Simulation summary

Calculations on Ca4Mg2As2BiSb [Cm] (+0.5% strain applied along the [001] axis) with PBE0 yield a computed smallest direct gap of 2.273 eV.
Calculations on Mg7S2Se2Te3 [R3m] with GGA-PBEsol yield a formation energy of -1.06 eV per atom.
With r²SCAN, we obtain for Re3Pt5 [Cmmm] a formation energy of 0.04 eV per atom.
Calculations on BaAg2TlSe4 [I-42m] with PET-OMAD-S (machine-learned potential) yield a volume of 26.8 Å³ per atom.
With mBEEF, we obtain for Cr3Ge [Pm-3n] a volume of 11.4 Å³ per atom.
With GGA-PBEsol, we obtain for ReCoGe [P-62m] a net magnetic moment of 0.14 μB per atom.
With MN15-L, we obtain for MgCd3SeTe3 [P3m1] (-3.6% biaxial strain in the (0001) plane) a computed smallest direct gap of 0.910 eV.
Calculations on Rb3CrTe4 [I-43m] (-1.5% (001) biaxial strain) with PBEsol+SOC (remark: doubtful: the run may have ended in a false, metastable or unconverged electronic or spin state) yield a largest spin moment on one atom of 1.632 μB.
With evGW@r2SCAN, we obtain for Sc2Si4O11 [P-1] (+1.6% strain applied along the [100] axis) a computed band gap of 8.28 eV.
Calculations on Ba8Cu3Pd3Zn2 [P1] with SevenNet-l3i5 (machine-learned potential) yield a formation energy of -0.33 eV per atom.
With mBJ, we obtain for Ag2SiSe3 [Cc] a computed band gap of 1.88 eV.
With PET-OMat-S (machine-learned potential), we obtain for ZnMnGe [P4/nmm] (constrained to the MgMnGe lattice) a lowest optical phonon at the zone centre (negative if imaginary) of 80.07 cm⁻¹.
Calculations on Zn3Ga2Se6 [R3] (+2% biaxial strain in the (10-10) plane) with GLLB-SC yield a computed band gap of 2.13 eV.
Calculations on Lu2TeS [R-3m] with PET-OMat-S (machine-learned potential) yield an elastic constant C44 of 57.29 GPa, a Poisson's ratio (Hill average) of 0.305, a longitudinal speed of sound in a polycrystal of 3.748 km/s, a transverse speed of sound in a polycrystal of 1.987 km/s and an elastic Debye temperature of 231.2 K.
Calculations on RuAl2 [I4/mmm] (-0.5% strain applied along the [001] axis) with GGA-PBEsol yield an energy relative to the unstrained cell of 0.262 meV/atom and a uniaxial stress, positive in tension of -1.157 GPa.
With r²SCAN, we obtain for LaCr2Si2 [I4/mmm] (-0.8% uniaxial strain along [110]) a density of states within about 0.2 eV of the Fermi level of 0.450 states/eV per atom, a largest spin moment on one atom of 3.445 μB, an energy relative to the unstrained cell of 0.601 meV/atom and a uniaxial stress, positive in tension of -1.277 GPa.